[r²SCAN] HoZrAl4 in F-43m (remark: 4f moments left out): total magnetic moment per atom = 0.00 μB/atom
[r²SCAN] Mg8Hg7Zn16GeS32(212) surface in P-42m, #111 (remark: may be polar): surface energy γ = 0.61 J/m^2
[r2SCAN+rVV10] Mg2Al2O5 in Ima2, (110) surface (remark: perhaps lowered by a distortion): surface energy γ = 1.86 J/m^2
[r²SCAN] hafnium copper germanide Hf3Cu4Ge2 in P-62m, #189, (11-21) surface: surface energy γ = 1.89 J/m^2